- clean cobalt (0001) surface, reaction HfCl4 → HfCl3* + Cl* at a full inhibitor layer of ethanol (bound by EtOH → C2H5O* + ½ H2; 5.4 per nm²), 1.47 nm² cell: r2SCAN+rVV10 (remark: the inhibitors move aside, over an unknown barrier) Bader atomic charge of the Co atom taking part in the reaction, at the transition state 0.13 e, Bader atomic charge of the Hf atom taking part in the reaction, at the transition state 2.22 e, Bader atomic charge of the Cl atom taking part in the reaction, at the transition state -0.62 e
- wurtzite CoO(0001) with 5.7 bridging OH per nm² (a model of native cobalt oxide), reaction [C2H3O2]* + Hf(NMe2)4 → NMe2* + [C2H3O2]Hf(NMe2)3* (Hf(NMe2)4 = tetrakis(dimethylamido)hafnium) at a full inhibitor layer of acetic acid (bound by AcOH + OH* → C2H3O2* + H2O; 5.7 per nm²), 1.40 nm² cell: r2SCAN+rVV10 (remark: an unconfirmed saddle) Bader atomic charge of the Co atom taking part in the reaction, at the transition state 1.23 e, Bader atomic charge of the O atom taking part in the reaction, at the transition state -1.30 e, Bader atomic charge of the Hf atom taking part in the reaction, at the transition state 2.48 e, Bader atomic charge of the N atom taking part in the reaction, at the transition state -1.17 e